Simulation summary

MACE-MPA-0 (machine-learned potential) predicts that Nb2Co3Ag [R-3m] has a volume per atom of 14.1 Å³/atom.